[SCAN] B1 aluminum nitride, (110) face, 4.3 Å thick film (remark: doubtful: it includes the strain energy of another functional's geometry): γ_surf = 3.90 J m⁻²
[r2SCAN+D3(BJ)] alpha-magnesium hydride: computed band-gap energy = 4.34 eV
[HSE06+D3(BJ)] zincblende tin carbide [F-43m], (110) face, film thickness: 8.9 Å, termination: H: ionisation energy = 5.01 eV
[PBE] 3C-silicon carbide, (110) face, film thickness: 7.8 Å, termination: H: computed band-gap energy = 2.08 eV [expt.: bulk SiC (3C, F-43m): band gap 2.36 eV (approximate)]
[PBEsol] orthorhombic cadmium stannate, (010) face, 5.0 Å thick film: ionisation energy = 5.72 eV
[PBE] TaWMo2 [Cmm2]: electronic density of states near the Fermi level (within about 0.4 eV) = 0.504 states/eV per atom
[PBE] HfNbCrN3 [P3m1], S substituting for N (next to 3 Hf and 3 Nb), 1 in 12 (remark: doubtful: the cells may differ in a second way, such as a distortion that only some of them made, so their differences needn't come from the stated change): cell parameter a = 3.168 Å, unit-cell edge length c = 7.551 Å, ⟨d⟩ from the doped site to its 6 NNs = 2.463 Å, atomic volume change ΔΩ/Ω0 = 3.162 %
[PBE+D3(BJ)] ordered Sb2Se1.5Te1.5 [Pm], sheet, 1 layer thick: enthalpy of formation = -0.08 eV per atom